Computed values

Crystal  Symmetry  Case  Functional  Result
CuAl2-type dichromium boride  -  +2% [001] uniaxial strain, lateral dimensions fixed  HSE  N(E) within ~0.2 eV of EF 0.390 states/eV per atom; E_strained − E_unstrained 6.263 meV/atom; uniaxial normal stress (compression negative) 10.50 GPa
ErAuAg  I4mm  -  HSE  N(E) within ~0.2 eV of EF 0.297 states/eV per atom; spin polarization P close to the Fermi level -0.50 %; max. atomic spin moment ms 3.021 μB
Co3Pd2Ge3  P3m1  -  optB88-vdW  N(E) within ~0.2 eV of EF 0.813 states/eV per atom; spin polarization P close to the Fermi level -13.63 %; max. atomic spin moment ms 1.075 μB
HfV2SiC4  #156  -  optB88-vdW  N(E) within ~0.2 eV of EF 0.676 states/eV per atom
FeCo2Ge  #123  -  PBEsol+SOC  N(E) within ~0.2 eV of EF 0.828 states/eV per atom; max. atomic spin moment ms 2.691 μB; magnitude of the largest atomic orbital magnetic moment 0.068 μB
Sc4FeAl3  #123  biaxially strained by +0.8% in the (001) plane  LDA  N(E) within ~0.2 eV of EF 0.411 states/eV per atom
dinickel germanide (Ni2Ge)  #194  -  GGA-PBEsol  N(E) within ~0.2 eV of EF 0.604 states/eV per atom
Au5Zn4Ge  #123  pressure: 8 GPa  rev-vdW-DF2  N(E) within ~0.2 eV of EF 0.223 states/eV per atom